DFT results

Task: estimate the hybrid DFT (HSE06) result for LuHS2 in Cmc21.
Answer: computed smallest direct gap 3.55 eV